DFT results

When the reaction Si-O + H2 → Si-H + H-O of one molecule with one Si-O bond in La<sub>2</sub>Si<sub>2</sub>O<sub>7</sub> with an amorphous structure (single reaction site chosen for low E<sub>product</sub>, 1.64 Å bond, first shell of attacked Si: 4 O, of leaving O: 1 Si and 2 La, θ at O = 96° and 108° relative to the bond) is calculated with PBE0-D3(BJ) on r2SCAN+rVV10 geometries (remark: barely checked against measurements; a learned potential made the glass; other bonds change too; probably about 0.2 eV too low, to judge by coupled cluster on molecules; the search is unsure in glasses with a metal; the highest of 3 saddles; includes the molecule's move from another atom, where it may react more easily; a higher saddle may lie on the way), the barrier height from the molecule's lowest-energy configuration adjacent to the bond is 1.26 eV. When a Cl atom (in Cl3Zr; bonded to Zr; one of 3 alike) of reacted ZrCl4 (split into Cl3Zr (on Si) and Cl (on Si)) on unpassivated Si(111) surface in the 2×2 adatom–rest-atom structure (0.65 nm⁻² coverage) is calculated with PBEsol ΔSCF on r2SCAN+rVV10 geometries (remark: its lab check passed, but had no case like this; the real surface's full reconstruction is left out; other products may be lower), the Cl 2p3/2 BE (vs. E<sub>vac</sub> of the adsorbate-free surface, one-point calibration to experiment) is 203.51 eV. When PtF6 adsorbed on Si-terminated PtSi(011) (axes b < a < c) precovered with 3.8 N(CH3)2 per nm² (supercell area of 1.58 nm²) is calculated with RPBE//rev-vdW-DF2 (remark: the same calculation in rev-vdW-DF2 missed its lab check on clean surfaces; includes a transfer of charge that depends on the cell, and is probably overstated; an adsorbed state may be short-lived; only a state on top of the layer, and a chemisorbed one may have been missed), the binding energy to the surface (negative if bound) is -2.57 eV. When the recoil ejection of AlCl from the surface of α-Al<sub>2</sub>O<sub>3</sub>(0001), initially bare, with O replaced by 2 Cl at 2.9 per nm² (kick along the outward normal to the group fragment of 1 Al and 1 Cl as a whole, which has 2 Al-O and 2 Al-Cl bonds to the surface and whose Al lies 1.64 Å below the highest atom, 1.37 nm² cell at 0 K, one trajectory after a recoil of 9.496 eV, the departing fragment being the kicked atoms with any ligands that hung on them, less any that have broken away) is calculated with r2SCAN molecular dynamics (remark: may be off, as the trajectory didn't conserve energy well), the perpendicular kinetic energy of the ejecting fragment, t = 9.61 fs is 8.05 eV, the perpendicular kinetic energy of the ejecting fragment, t = 21.25 fs is 5.70 eV, the perpendicular kinetic energy of the ejecting fragment, t = 34.69 fs is 4.22 eV, the perpendicular kinetic energy of the ejecting fragment, t = 48.77 fs is 3.38 eV, the perpendicular kinetic energy of the ejecting fragment, t = 64.82 fs is 2.69 eV and the perpendicular kinetic energy of the ejecting fragment, t = 84.37 fs is 2.07 eV. When a substitutional Tc impurity at the Hf site in monoclinic hafnium(IV) oxide (charge 0, spin 3/2, about C1 symmetry, nucleus: Hf with 7 O at 2.05 to 2.27 Å, 3.35 Å from the atom with the most spin) is calculated with DFT-HSE06 (remark: hardly checked against measurements for such a metal; the isotropic part lacks core polarization), the isotropic component of the ¹⁷⁷Hf hyperfine tensor is 6.50 MHz and the axial part (A∥ − A<sub>iso</sub>)/2 of the ¹⁷⁷Hf hyperfine tensor is 0.36 MHz. When a Ge dangling bond (backed by two Ge and one O) (charge -1; 0.3 Å into the Ge from the interface; nearest its centre are Ge at 0.0 Å, O at 1.8 Å and Ge at 2.6 Å) in a stack of GeO<sub>2</sub>-covered Ge(001) is calculated with PBEsol on HSE06 geometries (remark: atoms' shifts narrowly missed their lab check; one small model of the interface), the change in initial-state Ge 2p binding energy caused by the defect at one atom 0.0 Å from its centre is -0.79 eV, the change in initial-state O 1s binding energy caused by the defect at one atom 1.8 Å from its centre is -0.51 eV, the defect-induced initial-state Ge 2p binding-energy shift averaged over 2 atoms 2.6 Å from the defect center is -0.51 eV, the change in initial-state O 1s binding energy caused by the defect at one atom 3.0 Å from its centre is -0.13 eV, the change in initial-state O 1s binding energy caused by the defect at one atom 3.1 Å from its centre is -0.13 eV and the change in initial-state O 1s binding energy caused by the defect at one atom 3.5 Å from its centre is -0.06 eV. We ran DFT-HSE06 on B on Ga's site next to a vacancy of Ga in wurtzite GaN (P63mc) (in its lowest form at each charge) (remark: not checked against measurements) and found that its relaxation volume in charge state -2 with the Fermi level at the valence band maximum is -9.3 Å3, its relaxation volume (charge state -2, electron reservoir at the CBM) is -21.5 Å3, its rate of change of the formation energy with equibiaxial tensile strain in (001), charge -2, Fermi level at the top of the valence band is 197 meV/%, its rate of change of the formation energy with uniaxial-stress tensile strain along [100], q = -2, Fermi energy at the valence band edge, lowest value over orientations is 33 meV/% and its maximum strain derivative of the defect formation energy over orientations, uniaxial tension along [100], charge state -2, Fermi level at the VBM is 89 meV/%. We ran TASK on r2SCAN geometries on cubic BN (F-43m) with S on 6.25% of the N sites (5.3×10²¹ cm⁻³) (periodic array of neutral dopants, at the undoped r2SCAN lattice, no spin-orbit coupling) (remark: not checked against measurements) and found that its impurity scattering potential for electrons (rms matrix element times cell volume) at q = 1.74 Å⁻¹ and 0.00 eV from the conduction band edge is 13 eV Å³. We ran LAK on r2SCAN geometries on a Ga atom (bonded to 5 O; 3.42 Å from the defect) at an O vacancy (charge 0; the missing O was bonded to 3 Ga; nearest metals Ga at 1.5 Å, In at 2.2 Å, Ga at 2.8 Å, Ga at 2.9 Å and Ga at 3.4 Å) in amorphous indium-gallium oxide (1:2 In:Ga) (remark: such values missed their lab check; a learned potential made the glass) and found that its nuclear quadrupole coupling constant C_Q of ⁷¹Ga is 17.8 MHz. When Ga on Mg's site next to Li on Mg's site in MgO (Fm-3m) (charge +1, spin 1/2, about Cs symmetry, nucleus: O with 1 Ga at 1.99 Å, 4 Mg at 2.08 to 2.18 Å and 1 Li at 2.18 Å, 3.0 Å from the atom with the most spin, mean of 2 alike) is calculated with PBEsol on HSE06 geometries (remark: HSE06, which gave the structure, may spread the hole too far), the isotropic part of the ¹⁷O hyperfine tensor is -0.41 MHz, the axial component of the ¹⁷O hyperfine tensor, (A∥ − A<sub>iso</sub>)/2 is -3.32 MHz, the electric quadrupole interaction constant eQV_zz/h of O-17 is -2.85 MHz and the atomic spin population (Voronoi partitioning) is 0.020 electrons. When the gas-phase dissociative electron attachment e⁻ + La(NH2)(OEt)2 → La(NH2)(OEt) + OEt⁻ is calculated with r2SCAN-D4//ωB97X-D3(BJ) (remark: not checked against measurements), the 0 K thermochemical threshold energy is 2.92 eV. When the point defect Nb<sub>Ga</sub> in zinc-blende GaP (charge +1, spin 1/2, about D2d symmetry, nucleus: Ga with 4 P at 2.35 to 2.41 Å, 3.88 Å from the atom with the most spin, mean of 4 alike) is calculated with DFT-HSE06 (remark: the isotropic part lacks core polarization), the ⁶⁹Ga isotropic hyperfine coupling is 4.12 MHz and the ⁶⁹Ga anisotropic hyperfine parameter b (A∥ = a + 2b) is -0.79 MHz. We ran ωB97M-V//r2SCAN+rVV10 on the reaction O-H* + Ta(NtBu)(NEt2)3 → O-Ta(NtBu)(NEt2)2* + HNEt2 (first ligand exchange) on hydroxylated monoclinic ZrO<sub>2</sub>(001) surface with a bridging OH density of 7.5 nm⁻² (1.07 nm² supercell) (remark: r2SCAN+rVV10 missed its lab check on barriers; a lower path may exist; the path ends above the lowest product, and the step's own rise may be far lower) and found that its E<sub>a</sub>,overall incl. desorption (largest energy increase from any state to a later one) is 1.09 eV. When the band of the symmetric Rh-C stretch of CH3 bonded to two Rh (one mode per cell) at the reacting site after the step AlMe3 → AlMe2* + Me* on Rh(111) with no preadsorbed species (1.0 nm² surface cell) is calculated with r2SCAN+rVV10 (remark: the product may have lower forms), the ⟨d⟩ of the stretching bonds is 2.134 Å and the Cartesian interatomic force constant along the bond is 5.6 eV/Å². We ran r2SCAN+rVV10 on the band of the Si-O stretch of OH bonded to Hf and Si (mixed with the torsion of OH bonded to Si; 2 modes per cell) at the reacting site before the step Hf-O-H* + ZrCl4 → Hf-O-ZrCl3* + HCl (earlier: HfCl4 binds at O-H and loses Cl as HCl, then H2O replaces the grafted group's Cl with OH, releasing HCl (three times)) on (101) surface of α-cristobalite SiO<sub>2</sub> with 4.9 Q³ silanols/nm² (1.6 nm² surface cell) (remark: such values missed their lab check in r2SCAN+rVV10) and found that its harmonic wave number of the lowest-energy mode in the band is 839 cm-1, its highest harmonic frequency in the band is 857 cm-1, its harmonic frequency ω seen with the IR field perpendicular to the surface plane is 855 cm-1 and its harmonic frequency for in-plane polarization is 842 cm-1. When a surface Ge atom (bonded to Cl and Si, and to F and N of the adsorbate; 1.2 Å below the adsorbate-free surface's top heavy atom) beside reacted NF3 (split into FN (on Ge and Si), F (on Si) and F (on Ge)) on Si<sub>0.5</sub>Ge<sub>0.5</sub>(100)-2×1 with 1 ML of Cl (one on every dimer atom) (0.82 nm⁻² coverage) is calculated with r2SCAN+rVV10 (remark: one random arrangement of the alloy; other products may be lower), the germanium–chlorine bond length is 2.11 Å, the germanium–silicon bond length is 2.43 Å, the interatomic distance of the Ge-F bond (substrate to adsorbate) is 1.77 Å and the interatomic distance of the Ge-N bond (substrate to adsorbate) is 1.85 Å.